First-principles data

With r²SCAN+rVV10, we obtain for AlH3(NEtMe2) adsorbed on bare Cu(111) (coverage 1.14 per nm², intact) (remark: at best metastable, as a reacted form is lower in r2SCAN+rVV10) a shortest adsorbate–surface Al–Cu distance of 2.46 Å, a shortest adsorbate–surface H–Cu distance of 1.60 Å, a largest Al-H bond length change upon adsorption of 0.178 Å and a largest Al-N bond length change upon adsorption of 0.017 Å.